Computed values

LaRu2Ga3 [P6/mmm], Si substituting for Ga, 1 in 18 / PET-MAD-S 1.6 (machine-learned potential) / ΔE_sub -0.29 eV
Nb3Ir4Zn [P4/mmm, no. 123], Ni on the Ir site (next to 4 Ir and 8 Nb), 1 of 16 replaced / r2SCAN / ΔE_sub 0.93 eV